## single gas-phase pair of neutral N and Ta atoms, lowest-lying state found, unrestricted orbitals
scalar-relativistic LDA results
remark: unlike r2SCAN's
number of spin-up minus spin-down electrons with the atoms 0.5 Å apart: 0.00
number of spin-up minus spin-down electrons with the atoms 0.8 Å apart: 2
number of spin-up minus spin-down electrons with the atoms 1.2 Å apart: 0.00